Simulation summary

HfZnAlGe in Pmmm, (101) surface by r²SCAN → specific surface energy 1.05 J/m^2